Calculated properties

| crystal | symmetry | functional | result | measured |
|---|---|---|---|---|
| C11H12ClNO4 | P-1 | r2SCAN+rVV10 shifted to the HSE06 gap | real part of the refractive index at 589 nm with the electric field 21° off the a axis 1.56; real part of the refractive index at 589 nm with the electric field 44° off the b axis 1.95; refractive index at 589 nm at 42° to the c axis 2.18 | - |
| AcHICl | R3m | r2SCAN shifted to the HSE06 gap + SOC | RI at 589 nm (polarization ⊥ c) 2.10; refractive index along the c axis at 589 nm 2.04 | - |
| NbBaCsS<sub>4</sub> | P2<sub>1</sub>/m | r2SCAN+rVV10 shifted to the HSE06 gap | n(589 nm) nearly ⊥ ab 2.25; refractive index n<sub>b</sub> at 589 nm 2.31; real part of the refractive index at 589 nm with the electric field 8° off the a axis 2.34 | - |
| MgH4C4O6 | C2/c | r2SCAN shifted to the HSE06 gap | refractive index along a* (λ = 589 nm) 1.51; refractive index along the c axis at 589 nm 1.63; refractive index n<sub>b</sub> at 589 nm 1.64 | - |
| AgCaBr<sub>4</sub> | P2<sub>1</sub>/c | r2SCAN+rVV10 shifted to the HSE06 gap | refractive index n<sub>b</sub> at 589 nm 1.97; real part of the refractive index at 589 nm with the electric field 27° off the a axis 2.26; refractive index at 589 nm at 39° to the c axis 2.62 | - |
| Ra(OH)Cl·2H<sub>2</sub>O | P4/nmm | r2SCAN+rVV10 shifted to the HSE06 gap | RI at 589 nm (polarization ⊥ c) 1.67; refractive index along the c axis at 589 nm 1.65 | - |
| RhCdNa<sub>2</sub>F<sub>8</sub> | Cmmm | r2SCAN shifted to the HSE06 gap | refractive index n along [100] at λ = 589 nm 1.64; refractive index n<sub>b</sub> at 589 nm 1.55; refractive index along the c axis at 589 nm 1.59 | - |
| PaRbO<sub>2</sub>S | P4mm | r2SCAN shifted to the HSE06 gap | RI at 589 nm (polarization ⊥ c) 2.12; refractive index along the c axis at 589 nm 2.47 | - |
| RhCuTlBr<sub>6</sub> | C2 | r2SCAN+rVV10 shifted to the HSE06 gap | refractive index at 589 nm at 33° to the c axis 2.00; real part of the refractive index at 589 nm with the electric field 32° off the a axis 2.32; refractive index n<sub>b</sub> at 589 nm 2.55 | - |
| Na2Pb(CO3)2 | R-3 | r2SCAN shifted to the HSE06 gap | RI at 589 nm (polarization ⊥ c) 1.82; refractive index along the c axis at 589 nm 1.66 | - |
| wurtzite lithium bromide | P6<sub>3</sub>mc | r2SCAN shifted to the HSE06 gap | RI at 589 nm (polarization ⊥ c) 1.68; refractive index along the c axis at 589 nm 1.69 | LiBr (NaCl type, Fm-3m): refractive index 1.784 (at 589 nm, 291 K); LiBr (cubic, Fm-3m): refractive index 1.778 (single crystal, at 1000 nm, 298 K) |
| NaRhF4 | P21/c | r2SCAN shifted to the HSE06 gap | refractive index n along [100] at λ = 589 nm 1.69; refractive index n<sub>b</sub> at 589 nm 1.87; refractive index n for 589 nm light polarised normal to (001) 1.89 | - |
| RbPCl4 | C2/m | r2SCAN+rVV10 shifted to the HSE06 gap | real part of the refractive index at 589 nm with the electric field 21° off the a axis 1.68; refractive index n<sub>b</sub> at 589 nm 1.78; refractive index at 589 nm at 40° to the c axis 1.80 | - |
| PaBeCsS<sub>4</sub> | P2<sub>1</sub>/m | r2SCAN+rVV10 shifted to the HSE06 gap | refractive index n for 589 nm light polarised normal to (001) 2.54; refractive index n along [100] at λ = 589 nm 3.14; refractive index n<sub>b</sub> at 589 nm 3.47 | - |
| SrCaCu2H6 | C2/c | r2SCAN shifted to the HSE06 gap | refractive index n<sub>b</sub> at 589 nm 2.35; real part of the refractive index at 589 nm with the electric field 5° off the a axis 2.40; n(589 nm) nearly ⊥ ab 2.67 | - |
| Sc(OH)Br<sub>2</sub>·5H<sub>2</sub>O | P-1 | r2SCAN+rVV10 shifted to the HSE06 gap | real part of the refractive index at 589 nm with the electric field 16° off the a axis 1.60; real part of the refractive index at 589 nm with the electric field 44° off the b axis 1.63; real part of the refractive index at 589 nm with the electric field 46° off the b axis 1.68 | - |
| Ag<sub>2</sub>SrSiF<sub>8</sub> | P2/m | r2SCAN shifted to the HSE06 gap | refractive index at 589 nm at 24° to the c axis 1.51; real part of the refractive index at 589 nm with the electric field 29° off the a axis 1.53; refractive index n<sub>b</sub> at 589 nm 1.53 | - |
| C<sub>8</sub>H<sub>8</sub>CuF<sub>6</sub>N<sub>4</sub>Sb | P-1 | r2SCAN+rVV10 shifted to the HSE06 gap | real part of the refractive index at 589 nm with the electric field 15° off the b axis 1.64; real part of the refractive index at 589 nm with the electric field 34° off the a axis 1.88; refractive index at 589 nm at 8° to the c axis 1.98 | - |
| cadmium(II) oxide | P6<sub>3</sub>/mmc | r2SCAN shifted to the HSE06 gap | RI at 589 nm (polarization ⊥ c) 2.19; refractive index along the c axis at 589 nm 2.45 | CdO (NaCl type, Fm-3m): refractive index 2.49 (average over various wavelengths); CdO (monteponite (halite type), Fm-3m): refractive index 2.49 (at 589 nm) |
| C<sub>14</sub>H<sub>8</sub>N<sub>2</sub>O<sub>8</sub> | P-1 | r2SCAN+rVV10 shifted to the HSE06 gap | real part of the refractive index at 589 nm with the electric field 52° off the a axis 1.54; refractive index at 589 nm at 21° to the c axis 1.95; real part of the refractive index at 589 nm with the electric field 39° off the a axis 2.02 | - |
| ZnGa2Te4 | I-42m | r2SCAN+rVV10 shifted to the HSE06 gap | RI at 589 nm (polarization ⊥ c) 3.47; refractive index along the c axis at 589 nm 3.51 | - |
| MnSrBaSe<sub>3</sub> | Pnma | r2SCAN+rVV10 shifted to the HSE06 gap | refractive index n along [100] at λ = 589 nm 2.47; refractive index n<sub>b</sub> at 589 nm 2.52; refractive index along the c axis at 589 nm 2.48 | - |
| HfCoCsS<sub>3</sub> | P2<sub>1</sub>/m | r2SCAN shifted to the HSE06 gap | refractive index n along [100] at λ = 589 nm 2.38; refractive index n for 589 nm light polarised normal to (001) 2.54; refractive index n<sub>b</sub> at 589 nm 2.96 | - |
| RhSr<sub>2</sub>BaO<sub>6</sub> | P2<sub>1</sub>/c | r2SCAN shifted to the HSE06 gap | real part of the refractive index at 589 nm with the electric field 9° off the a axis 3.22; refractive index n<sub>b</sub> at 589 nm 3.11; n(589 nm) nearly ⊥ ab 3.75 | - |
| C<sub>10</sub>H<sub>8</sub>Cu<sub>2</sub>N<sub>8</sub> | P2<sub>1</sub>/c | r2SCAN+rVV10 shifted to the HSE06 gap | n(589 nm) nearly ⊥ ab 2.11; refractive index n<sub>b</sub> at 589 nm 2.48; real part of the refractive index at 589 nm with the electric field 9° off the a axis 3.01 | - |
| PmYNb2O8 | I-4 | r2SCAN shifted to the HSE06 gap | RI at 589 nm (polarization ⊥ c) 2.14; refractive index along the c axis at 589 nm 2.06 | - |
| SrMn4O8 | C2/m | r2SCAN+U shifted to the HSE06 gap | refractive index at 589 nm at 51° to the c axis 1.91; real part of the refractive index at 589 nm with the electric field 13° off the a axis 2.18; refractive index n<sub>b</sub> at 589 nm 2.26 | - |
| C<sub>14</sub>H<sub>13</sub>ClN<sub>2</sub>PdS | P-1 | r2SCAN+rVV10 shifted to the HSE06 gap | real part of the refractive index at 589 nm with the electric field 25° off the a axis 1.72; real part of the refractive index at 589 nm with the electric field 26° off the b axis 2.27; refractive index at 589 nm at 40° to the c axis 3.02 | - |
| RuCaNa<sub>2</sub>Cl<sub>8</sub> | P2/m | r2SCAN+rVV10 shifted to the HSE06 gap | refractive index n<sub>b</sub> at 589 nm 2.03; refractive index at 589 nm at 15° to the c axis 2.08; real part of the refractive index at 589 nm with the electric field 16° off the a axis 2.84 | - |
| NaBiC<sub>2</sub>O<sub>6</sub> | Pmc2<sub>1</sub> | r2SCAN shifted to the HSE06 gap + SOC | refractive index n along [100] at λ = 589 nm 2.01; refractive index n<sub>b</sub> at 589 nm 1.97; refractive index along the c axis at 589 nm 1.81 | - |
| TlBS<sub>3</sub> | Cc | r2SCAN shifted to the HSE06 gap | real part of the refractive index at 589 nm with the electric field 3° off the a axis 2.48; refractive index n<sub>b</sub> at 589 nm 2.54; n(589 nm) nearly ⊥ ab 2.70 | - |
| tricalcium tungstate | P2<sub>1</sub>/c | r2SCAN shifted to the HSE06 gap | refractive index at 589 nm at 5° to the c axis 2.05; refractive index n<sub>b</sub> at 589 nm 2.08; index of refraction at 589 nm approximately perpendicular to the bc-plane 2.08 | - |